Simulation summary

Task: estimate the HSE06 result for Mo substituting for Cd in Cu2CdGeTe4 (I-42m) (1 in 5).
Answer: largest on-site spin moment 1.452 Bohr magnetons

Task: estimate the GGA-PBEsol result for SrNi2F6 (P-31m).
Answer: largest on-site spin moment 1.675 Bohr magnetons